Simulation summary

Calculations on Mg3S2Te [P3m1, No. 156] with DFT (LDA) yield a calculated smallest direct gap of 1.239 eV.
With r2SCAN+D3(BJ)-ATM, we obtain for fluorite-type SrCl2 (remark: without LO-TO splitting) a highest-frequency Γ mode without LO–TO splitting of 187 cm-1.
With DFT (PBEsol), we obtain for GeSi2 [Imma] (at 6 GPa) (remark: doubtful: the gap is so narrow that the bands may be inverted) a m_e* of 0.27 mₑ.
Calculations on Pb3HgSe4 [R-3m, No. 166] with PET-MAD-S 1.6 (machine-learned potential) yield a formation energy per atom of -0.5 eV atom⁻¹.